{"formula": "amorphous HfO2 with 6.7 OH per nm²", "case": "recoil ejection of H from the surface, outward normal impulse on an outermost hydrogen atom bound to 1 surface oxygen atom, recoil energy 6.176 eV, one trajectory in a 1.19 nm² simulation cell at 0 K", "xc": "r²SCAN molecular dynamics", "remark": "a learned potential made the glass", "normal kinetic energy of the H atom at 1.64 fs [eV]": 4.39, "normal kinetic energy of the H atom at 3.75 fs [eV]": 1.79, "normal kinetic energy of the H atom at 7.9 fs [eV]": 0.36, "normal kinetic energy of the H atom at 17.21 fs [eV]": 0.07}